Calculations on NbVO₄ (Cmmm) (m/n superlattice, m = 1, n = 1) with DFT (PBEsol) yield a net moment of 0.30 μB per atom.
With rev-vdW-DF2, we obtain for a freestanding sheet of CoCl₂ (bilayer, 180° twist, Cl above subsurface Cl) a net moment of 1.00 μB per atom.
With DFT (r2SCAN), we obtain for SbAsFeGaO₆ (R3) (m/n superlattice, m = 1, n = 1) (remark: not the ground state) a net moment of 0.50 μB per atom.
With PW91, we obtain for HfCrCN (P3m1) (remark: not the ground state) a net moment of 0.43 μB per atom.